wurtzite cadmium(II) sulfide, substitutional Ni impurity at the Cd site (Ni_Cd), substituted fraction x = 1/18
functional: r2SCAN+rVV10
total spin magnetic moment of the cell: 2 μB
maximum atom-resolved spin moment: 1.416 μB

Na2AgTlF6 (space group R3), Pb substituting for Tl, 1 in 4
functional: r²SCAN
total spin magnetic moment of the cell: 1 μB
maximum atom-resolved spin moment: 0.206 μB

c-elemental silicon, Nb on a lattice site (Nb_Si), substituted fraction x = 1/32
functional: r²SCAN
total spin magnetic moment of the cell: 1 μB
maximum atom-resolved spin moment: 0.626 μB

BaBr2HgO2Pb (space group No. 8), substitutional Cu impurity at the Hg site (Cu_Hg), substituted fraction x = 1/4
functional: GAM
total spin magnetic moment of the cell: 1.002 μB
maximum atom-resolved spin moment: 0.441 μB

In3GaP4 (space group I212121), neutral P-on-In antisite (site 2 of 3), 32-atom cell
functional: HSE06
remark: doubtful
total spin magnetic moment of the cell: 0.000 μB

CsRbTe (space group No. 129), substitutional Sb impurity at the Te site (Sb_Te), substituted fraction x = 1/8
functional: TM
total spin magnetic moment of the cell: 1 μB

NiPd7 (space group No. 225), substitutional Pt impurity at the Ni site (Pt_Ni), substituted fraction x = 1/4
functional: LDA
remark: doubtful
total spin magnetic moment of the cell: 7.515 μB

thortveitite-type scandium pyrosilicate, substitutional Cr impurity at the Sc site (Cr_Sc), substituted fraction x = 1/8
functional: r2SCAN+rVV10
total spin magnetic moment of the cell: 3 μB
maximum atom-resolved spin moment: 2.599 μB

Pb8S3Se4Te (space group P4/mmm), Cl substituting for Se (site 2 of 2), 1 in 8
functional: HSE06
remark: doubtful
total spin magnetic moment of the cell: 0.000 μB
maximum atom-resolved spin moment: 0.000 μB

In3AlPSb3 (space group Pmm2), neutral P interstitial, 32-atom cell
functional: r²SCAN
total spin magnetic moment of the cell: 1 μB
maximum atom-resolved spin moment: 0.217 μB

Al5GaN5P (space group No. 146), substitutional O impurity at the N site (O_N) (site 2 of 3), substituted fraction x = 1/10
functional: r²SCAN
total spin magnetic moment of the cell: 0.998 μB
maximum atom-resolved spin moment: 0.287 μB

HAlSO5 (space group C2/c), neutral Al vacancy, 32-atom cell
functional: PBEsol
total spin magnetic moment of the cell: 3 μB
maximum atom-resolved spin moment: 0.303 μB

zinc-blende BeSe (space group F-43m), Si substituting for Se, 1 in 27
functional: r²SCAN
total spin magnetic moment of the cell: 2 μB
maximum atom-resolved spin moment: 0.489 μB

AlCoMn2 (space group No. 216), substitutional Ag impurity at the Mn site (Ag_Mn) (next to 4 Al and 4 Mn), with 12.5% silver
functional: optB88-vdW
remark: doubtful: the moment doesn't fit the electron count, so bands are partly filled on this k-mesh
total spin magnetic moment of the cell: 24.37 μB
maximum atom-resolved spin moment: 2.892 μB

NaLiSn2Br6 (space group R3), Bi substituting for Sn (site 1 of 2), 1 in 6
functional: PBEsol+D3
total spin magnetic moment of the cell: 1 μB
maximum atom-resolved spin moment: 0.541 μB

Ba3FeO4 (space group No. 167), substitutional Ga impurity at the Fe site (Ga_Fe), substituted fraction x = 1/4
functional: PBEsol
remark: doubtful
total spin magnetic moment of the cell: 11 μB

Br3FrNi (space group No. 194), neutral missing Br atom (v_Br), simulation box of 30 atoms
functional: PBEsol
total spin magnetic moment of the cell: 11 μB
maximum atom-resolved spin moment: 1.369 μB

ordered Ga0.875Al0.125P0.75As0.25 (space group No. 35), substitutional Si impurity at the As site (Si_As), substituted fraction x = 1/4
functional: HSE06
remark: doubtful
total spin magnetic moment of the cell: 1 μB

LaLu3O9Y2 (space group No. 8), neutral missing Lu atom (v_Lu) (site 2 of 3), simulation box of 30 atoms
functional: PBEsol
total spin magnetic moment of the cell: 3 μB
maximum atom-resolved spin moment: 0.607 μB

3R-silver gallate, substitutional W impurity at the Ga site (W_Ga), substituted fraction x = 1/7
functional: TPSS
remark: doubtful: the moment doesn't fit the electron count, so bands are partly filled on this k-mesh
total spin magnetic moment of the cell: 2.344 μB
maximum atom-resolved spin moment: 1.740 μB

Ruddlesden-Popper Ba2O4Zr (space group No. 139), substitutional Bi impurity at the Ba site (Bi_Ba), substituted fraction x = 1/10
functional: PBEsol
total spin magnetic moment of the cell: 1 μB
maximum atom-resolved spin moment: 0.157 μB

As3BrO6Pb2 (space group No. 11), substitutional Te impurity at the Br site (Te_Br), substituted fraction x = 1/4
functional: LDA
total spin magnetic moment of the cell: 0.999 μB
maximum atom-resolved spin moment: 0.365 μB

silicon(IV) oxide (space group No. 72), substitutional Ir impurity at the Si site (Ir_Si) (site 1 of 2), with 16.7% iridium
functional: LAK
total spin magnetic moment of the cell: 1 μB
maximum atom-resolved spin moment: 0.652 μB

Au2Nb (space group No. 191), substitutional Fe impurity at the Au site (Fe_Au), substituted fraction x = 1/18
functional: HSE06
remark: doubtful
total spin magnetic moment of the cell: 1.558 μB